First-principles data

PaNaRb2Se4 (P2/m) by r²SCAN+rVV10 -> n(Rb 4p) per atom summed over filled states 6.0, VBM-referenced center of mass of the occupied Rb 4p partial DOS -10.59 eV, n(Pa 6d) per atom summed over filled states 2.7, n(Pa 5f) per atom summed over filled states 1.7, VBM-referenced center of mass of the occupied Pa 5f partial DOS -0.94 eV, n(Se 4p) per atom summed over filled states 4.7
AuHf3CN (P-3m1) by r²SCAN -> n(Hf 5d) per atom summed over filled states 2.7, barycentre of the filled part of the Hf 5d band referenced to the Fermi energy -3.45 eV, n(Au 5d) per atom summed over filled states 9.5, barycentre of the filled part of the Au 5d band referenced to the Fermi energy -4.94 eV, n(C 2p) per atom summed over filled states 3.4, barycentre of the filled part of the C 2p band referenced to the Fermi energy -3.32 eV
ordered Hf0.5Ti0.5Se2 (C2/m) by r²SCAN+rVV10 -> n(Hf 5d) per atom summed over filled states 2.7, n(Ti 3d) per atom summed over filled states 2.6, VBM-referenced center of mass of the occupied Ti 3d partial DOS -3.00 eV, n(Se 4p) per atom summed over filled states 4.5, VBM-referenced center of mass of the occupied Se 4p partial DOS -2.93 eV
Zn3Sr2Ba2 (R-3m) by r²SCAN -> n(Ba 5p) per atom summed over filled states 6.0, barycentre of the filled part of the Ba 5p band referenced to the Fermi energy -14.37 eV, n(Zn 3d) per atom summed over filled states 10, barycentre of the filled part of the Zn 3d band referenced to the Fermi energy -7.18 eV